Within harmonic transition-state theory on RPBE//rev-vdW-DF2, CH3CHNCH3* → CH3CNCH3* + H* on Ni/Si-terminated NiSi(111) is found to have a log10 of the forward rate constant in s⁻¹ (200 °C) of 8.7, a log10 of the forward rate constant in s⁻¹ (300 °C) of 9.6, a log10 of the forward rate constant in s⁻¹ (400 °C) of 10.2, a log10 of the backward rate constant in s⁻¹ (300 °C, per site at unit coverages) of 5.8 and a log10 of the reaction probability per collision from the gas (300 °C) of -0.5. the H-transfer step from adsorbed CH3C(CH)CC(CH2)CH3 to the Ru(10-11) surface, CH3C(CH)CC(CH2)CH3* → CH3C(CH)CC(CH)CH3* + H* was studied in harmonic transition-state theory on r²SCAN+rVV10//rev-vdW-DF2 (remark: the same calculation in rev-vdW-DF2 missed its lab check on barriers), where its log10 of the forward rate constant in s⁻¹ (200 °C) equals 9.6, its log10 of the forward rate constant in s⁻¹ (300 °C) equals 10.3, its log10 of the forward rate constant in s⁻¹ (400 °C) equals 10.8 and its log10 of the backward rate constant in s⁻¹ (300 °C, per site at unit coverages) equals 5.2. Within harmonic transition-state theory on rev-vdW-DF2, the reaction MoOCl3* + AlH2* → AlH2Cl* + MoOCl2* on Mo(110) (remark: this method missed its lab check on barriers; only an estimate, as no saddle converged; further bonds break past the saddle) is found to have a log10 of the forward rate constant in s⁻¹ (200 °C, per site at unit coverages) of 1.7, a log10 of the forward rate constant in s⁻¹ (300 °C, per site at unit coverages) of 3.6, a log10 of the forward rate constant in s⁻¹ (400 °C, per site at unit coverages) of 4.8 and a log10 of the backward rate constant in s⁻¹ (300 °C, per site at unit coverages) of 2.3. the H-transfer step from adsorbed CH2CHC to the Ir(111) surface, CH2CHC* → CHCHC* + H* was studied in harmonic transition-state theory on optB88-vdW//rev-vdW-DF2 (remark: the same calculation in rev-vdW-DF2 missed its lab check on barriers), where its log10 of the forward rate constant in s⁻¹ (200 °C) equals 5.6, its log10 of the forward rate constant in s⁻¹ (300 °C) equals 7.0, its log10 of the forward rate constant in s⁻¹ (400 °C) equals 7.9 and its log10 of the backward rate constant in s⁻¹ (300 °C, per site at unit coverages) equals 7.4. Within harmonic transition-state theory on optB88-vdW//rev-vdW-DF2, the reaction cyclo[C(CHC)CHCHCHCH]* → CHCHCHC(CH)CHC* on Rh(111) precovered with 4.0 CO per nm² (cell cross-section 1.01 nm^2) (remark: the same calculation in rev-vdW-DF2 missed its lab check on clean surfaces' barriers) is found to have a log10 of the forward rate constant in s⁻¹ (200 °C) of 0.2, a log10 of the forward rate constant in s⁻¹ (300 °C) of 2.4, a log10 of the forward rate constant in s⁻¹ (400 °C) of 4.0 and a log10 of the backward rate constant in s⁻¹ (300 °C) of 8.7. Within harmonic transition-state theory on optB88-vdW//rev-vdW-DF2, the reaction Mo(N(CH3)2)* + H* → Mo* + HN(CH3)2* on Si-terminated tetragonal MoSi2(112) (remark: the same calculation in rev-vdW-DF2 missed its lab check on barriers; the saddle is only one stage's, and another may be higher; DFT didn't follow the whole path) is found to have a log10 of the forward rate constant in s⁻¹ (200 °C, per site at unit coverages) of -3.3, a log10 of the forward rate constant in s⁻¹ (300 °C, per site at unit coverages) of -0.3, a log10 of the forward rate constant in s⁻¹ (400 °C, per site at unit coverages) of 1.8 and a log10 of the backward rate constant in s⁻¹ (300 °C, per site at unit coverages) of 6.8. the reaction Co(iPr-amd)2* + O* → Co(CH3CH(CH2)NC(CH3)NCH(CH3)CH3)(iPr-amd)* + OH* on Co(0001) (iPr-amd: N,N'-diisopropylacetamidinate) was studied in harmonic transition-state theory on r²SCAN+rVV10//rev-vdW-DF2 (remark: the same calculation in rev-vdW-DF2 missed its lab check on barriers; its magnetic state may differ from rev-vdW-DF2's; the barrier may be far too high, as the path may not begin at the reactant's lowest pose), where its log10 of the forward rate constant in s⁻¹ (200 °C, per site at unit coverages) equals -7.8, its log10 of the forward rate constant in s⁻¹ (300 °C, per site at unit coverages) equals -4.5, its log10 of the forward rate constant in s⁻¹ (400 °C, per site at unit coverages) equals -2.2 and its log10 of the backward rate constant in s⁻¹ (300 °C, per site at unit coverages) equals -7.7. the elementary step SiF(ads) + H(ads) → HF(ads) + Si(ads) on W(110) was studied in harmonic transition-state theory on RPBE//rev-vdW-DF2 (remark: a lower path, on which other bonds change too, may exist), where its log10 of the forward rate constant in s⁻¹ (200 °C, per site at unit coverages) equals -13.7, its log10 of the forward rate constant in s⁻¹ (300 °C, per site at unit coverages) equals -8.9, its log10 of the forward rate constant in s⁻¹ (400 °C, per site at unit coverages) equals -5.5 and its log10 of the backward rate constant in s⁻¹ (300 °C, per site at unit coverages) equals 7.5. Within harmonic transition-state theory on r²SCAN+rVV10//rev-vdW-DF2, the surface reaction TiI* + H* → Ti* + HI* on the Al-terminated Al3Ti(110) surface (remark: the same calculation in rev-vdW-DF2 missed its lab check on barriers; a lower minimum lies just before the saddle) is found to have a log10 of the forward rate constant in s⁻¹ (200 °C, per site at unit coverages) of -11.8, a log10 of the forward rate constant in s⁻¹ (300 °C, per site at unit coverages) of -7.4 and a log10 of the forward rate constant in s⁻¹ (400 °C, per site at unit coverages) of -4.3. Within harmonic transition-state theory on optB88-vdW//rev-vdW-DF2, the breakup of an adsorbed B2 molecule into 2 surface-bound boron atoms on the Si-terminated (011) face of PtSi (unit cell edges b < a < c) (remark: the same calculation in rev-vdW-DF2 missed its lab check on barriers; the saddle has no imaginary mode on a rigid slab; the barrier may be too low, as DFT didn't follow the whole path) is found to have a log10 of the forward rate constant in s⁻¹ (200 °C) of -1.6, a log10 of the forward rate constant in s⁻¹ (300 °C) of 0.9, a log10 of the forward rate constant in s⁻¹ (400 °C) of 2.6 and a log10 of the backward rate constant in s⁻¹ (300 °C, per site at unit coverages) of 7.0.